Computed values

| Compound | Space group | Functional | Remark | Migration barrier for Cl by vacancies in all three directions [eV] |
|---|---|---|---|---|
| Na2FeCl4 | Pbam | a search for hops corrected by DFT (r2SCAN+U+rVV10 and a learned potential, which alone relaxed some or all structures) | here with no correction for the supercell's size | 0.817 |